Computed values

compound  space group  case  method  remark  energy of formation [eV]
Y3Pd3Ag2  P63/mcm  neutral Ag monovacancy, supercell size: 32 atoms, reference: pure elements  SevenNet-l3i5 (machine-learned potential)  -  1.03
ScNbRuRh  F-43m  neutral Ru vacancy, 32-atom cell, from the pure elements  HSE06  doubtful: it includes the strain energy of another functional's geometry  1.78
La2RhAu3Zn4  P-4m2  neutral Au vacancy (4-fold site), 30-atom cell, from the pure elements  PBEsol  -  1.35
Ca4Pd2N  I4/mmm  neutral N monovacancy, supercell size: 35 atoms, reference: pure elements  LDA  doubtful: it includes the strain energy of another functional's geometry  2.39
MnBi2S4  C2/m  neutral Bi vacancy (7-fold site), 28-atom cell, from the pure elements  r2SCAN  not the ground state  2.48
La3YIn4  P4/mmm  neutral In-on-La antisite (8-fold site), 32-atom cell, from the pure elements  r²SCAN+SOC  doubtful: it includes the strain energy of another functional's geometry  1.07
CuGeF6  P-1  neutral Cu monovacancy, supercell size: 32 atoms, reference: pure elements  HSE06  doubtful: it includes the strain energy of another functional's geometry  7.88
KLiZnTe2  I-4m2  neutral K monovacancy, supercell size: 25 atoms, reference: pure elements  HSE06  doubtful: it includes the strain energy of another functional's geometry  3.11
Mg5ZnIn2  C2/m  neutral Zn-on-Mg antisite (next to 8 Mg and 4 Zn), supercell size: 32 atoms, reference: pure elements  LDA  doubtful: it includes the strain energy of another functional's geometry  0.04
Ga4Al3As7  C2  neutral interstitial O atom, supercell size: 28 atoms, reference: pure elements  MACE-MPA-0+D3(BJ) (machine-learned potential)  -  -1.87
MnHfAs2O8  I-4m2  neutral O vacancy (2-fold site), 36-atom cell, from the pure elements  HSE06  not the ground state; doubtful: it includes the strain energy of another functional's geometry  2.46
TiPd4Au3  I4/mmm  neutral Au-on-Ti antisite, 32-atom cell, from the pure elements  HSE06  doubtful: it includes the strain energy of another functional's geometry  1.89